DFT results

H₃PO₄-induced splitting of TaO(OH)₂-OTaO(OH)₂ (Ta₂O₅ model cluster) at its Ta–O bond under aqueous conditions, no additional explicit waters, 1 M etchant, path with the incoming group binding the metal first by B3LYP-D4/C-PCM (remark: this method missed its lab check; the metal has fewer neighbors than in many solids, so may react far more easily than its film; the metal may hold too few waters; ωB97M-V's barriers on metals are below measured ones; forms with a further bridge, which can be much lower, were left out) -> Gibbs energy rise at 25 °C (between the two points that set ωB97M-V's barrier) 64.9 kJ/mol
aqueous-phase Si–N bond cleavage of Si(OSiH₃)₂(NH₂)–NHSiH₃ (silicon oxynitride cluster) by OH⁻ in the presence of N(CH₃)₄⁺, 3 extra explicit H2O, [preassociated etchant] = 1 M, associative alternative to the lowest-energy path found by PBE0-D3(BJ)/SMD//B3LYP-D4 (remark: this method missed its lab check; ωB97M-V's Si-N barriers are far below those from measured etch rates) -> Gibbs energy barrier at 25 °C (largest rise from the reactants or any minimum reached first) 65.8 kJ/mol